Simulation summary

Formula, Case, Functional, Remark, Harmonic freq. (intensity-weighted avg.) [cm⁻¹]
β-Si3N4(0001) with 6.0 NH2/nm² and 6.0 NH/nm², "band of the symmetric N-H stretch of hydrogen-bonded NH2 bonded to Si (the lower in wavenumber of 2 such; 2 modes per cell) at the reacting site after the step N-MoF5* + NH3 → N-MoF4(NH2)* + HF (earlier: MoF6 binds at N-H and loses F as HF; one surface proton had also moved), 1.5 nm² supercell", PBEsol, such values missed their lab check in r2SCAN+rVV10; the product may have lower forms, 3324
"dried amorphous SiO2, with strained, exposed Si and 1.4 free OH per nm²", "band of the rock of CH3 bonded to Si (the highest in wavenumber of 3 such; 3 modes per cell) at the reacting site after the step O-H* + SiMe3(NMe2) → O-SiMe3* + HNMe2, 1.5 nm² cell", rev-vdW-DF2, "such values missed their lab check in r2SCAN+rVV10; one small patch, and a learned potential made the glass; the product may have lower forms", 848